Simulation summary

* NiCr2TiO6 [R3, no. 146], Bi_Ti center, sublattice concentration 1/4: TM (remark: doubtful: it includes the strain energy of another functional's geometry) ΔE_sub 6.6 eV
* NbPdCu4 [F-43m], Mn substituting for Nb, 1 in 4: MACE-MPA-0 (machine-learned potential) ΔE_sub 0.5 eV
* Ti3Nb2C2N3 [I4/mmm, no. 139], B_N center (next to 2 Nb and 4 Ti), sublattice concentration 1/15: PBEsol ΔE_sub 1.9 eV
* K2InBiCl6 [R3, no. 146], Sr_K center (site 2 of 2), sublattice concentration 1/8: r²SCAN ΔE_sub -0.4 eV
* Ag5Al7 [P2/m], Sn substituting for Al (next to 7 Ag and 5 Al), 1 in 14: SevenNet-l3i5 (machine-learned potential) ΔE_sub 0.5 eV
* L12 Ni3Fe, Hf_Fe center, sublattice concentration 1/8: LDA (remark: doubtful: it includes the strain energy of another functional's geometry) ΔE_sub -1.4 eV
* InFeF3 [Pm-3m, no. 221], Rh_Fe center, sublattice concentration 1/7: r²SCAN (remark: doubtful: the cells may differ in a second way, such as a distortion that only some of them made, so their differences needn't come from the stated change) ΔE_sub 1.7 eV
* GaAl2C [P63/mmc, no. 194], Cd_Al center, sublattice concentration 1/36: r²SCAN+D3(BJ) ΔE_sub 2.6 eV